Computed values

## monoclinic Rb$_{2}$SnPbAsBi [Pm]
Hartree-Fock results
remark: doubtful: it includes the strain energy of another functional's geometry
ΔE relative to the P3m1 ordered structure (0% unlike pairs): -1.358 meV atom⁻¹

## LiAg2BiSe4 [I-4]
DFT-LDA results
calculated band gap: 0.0 eV

## orthorhombic Ga$_{6}$AlN$_{3}$As$_{4}$ [Imm2]
PET-MAD-S 1.6 (machine-learned potential) results
volume: 17 Å^3/atom

## monoclinic K$_{2}$LiYb$_{3}$S$_{6}$ (potassium lithium ytterbium sulfide) [C2/m]
r2SCAN meta-GGA results
remark: doubtful
lattice parameter along the a axis: 6.891 angstrom
b-axis lattice constant: 11.93 angstrom

## rhombohedral Pb$_{4}$SnS$_{2}$Se$_{3}$ [R3m]
r2SCAN meta-GGA results
ΔH$_{f}$: -0.6 eV/atom

## hexagonal Sb$_{3}$Te$_{3}$O [P6$_{3}$/m], at the lattice parameters of Sb$_{3}$Se$_{3}$O
r2SCAN meta-GGA results
average nearest-neighbor distance: 2.466 angstrom
Te-site bond length averaged over the 6 nearest neighbours: 3.082 angstrom

## orthorhombic intermetallic Hf$_{3}$TiPt$_{6}$ [Amm2]
r2SCAN meta-GGA results
density of states within about 0.2 eV of the Fermi energy: 0.474 states/eV per atom

## orthorhombic Y$_{7}$Ni$_{2}$TeSe [Imm2]
optB88-vdW results
density of states within about 0.4 eV of the Fermi energy: 0.948 states/eV per atom

## monoclinic Li$_{2}$BaGeS$_{3}$Se [Cm]
WC results
average electron effective mass: 0.40 mₑ

## rhombohedral BaVF$_{6}$ (barium vanadium fluoride) [R$\bar{3}$m]
GAM results
ΔH$_{f}$: -3.3 eV/atom

## orthorhombic intermetallic CrPt$_{5}$ [Cmmm]
PET-OMat-S (machine-learned potential) results
ΔH$_{f}$: -0.2 eV/atom

## WGe [P4/nmm]
DFT (PBEsol) results
compression modulus: 219 GPa

## monoclinic BeAs$_{2}$ (beryllium arsenide) [C2/c], biaxially strained by +0.8% in the (001) plane
DFT (PBEsol) results
strain energy: 0.993 meV atom⁻¹
mean in-plane stress σ$_{∥}$ (positive = tensile): 1.069 GPa

## tetragonal AgAl$_{3}$Bi$_{2}$Se$_{2}$ (silver aluminum bismuth selenide) [P$\bar{4}$m2], under 1 GPa pressure
sX-LDA results
remark: doubtful: the gap is so narrow that the bands may be crossed or inverted
calculated band gap: 0.1 eV

## V2S5 [P21/m], +1% uniaxial strain along [010]
DFT-LDA results
density of states within about 0.4 eV of the Fermi energy: 0.260 states/eV per atom

## rhombohedral CsReCl$_{6}$ (cesium rhenium chloride) [R$\bar{3}$m], under 1 GPa pressure
r2SCAN meta-GGA results
ΔV/V: -6.450 %

## orthorhombic Fe$_{6}$Al$_{5}$Ge (iron aluminum germanide) [Cmmm]
PET-OMat-S (machine-learned potential) results
ΔH$_{f}$: -0.3 eV/atom

## tetragonal intermetallic CoNi$_{6}$Ga [P4/mmm]
DFT-LDA results
net magnetization: 0.5 μB per atom

## monoclinic RbNaZnO$_{2}$ (rubidium sodium zinc oxide) [C2/c]
r2SCAN meta-GGA results
volume: 16 Å^3/atom

## RuIn3 [P42/mnm], -0.5% uniaxial strain along [100]
r2SCAN meta-GGA results
calculated direct band gap: 0.772 eV

## orthorhombic NiAg$_{3}$O$_{6}$ (nickel silver oxide) [Cmmm], at the lattice parameters of NiCu$_{3}$O$_{6}$
PBEsol+DMFT results
largest lasting magnetic moment of any d shell in the paramagnetic regime: 1.265 μB
instantaneous d-shell moment (maximum over sites): 1.573 μB

## monoclinic W$_{3}$Mo$_{2}$N$_{5}$ (tungsten molybdenum nitride) [Cm]
PET-OMat-S (machine-learned potential) results
Voigt–Reuss–Hill shear modulus: 133.0 GPa
Young's modulus E in the Hill approximation: 354.9 GPa
ν (Hill average): 0.334
aggregate compressional wave velocity V$_{P}$: 6.378 km/s
transverse wave speed c$_{T}$ in a polycrystalline solid: 3.182 km/s
Debye characteristic temperature from elastic data: 488.7 K

## monoclinic intermetallic Ir$_{3}$Sn$_{4}$ [C2/m], uniaxial [100] strain of -1.2%
PET-OMAD-S (machine-learned potential) results
strain energy: 1.431 meV atom⁻¹
uniaxial stress σ (positive in tension): -1.856 GPa

## V3GeN [Cmcm]
DFT (PBEsol) results
density of states within about 0.2 eV of the Fermi energy: 0.765 states/eV per atom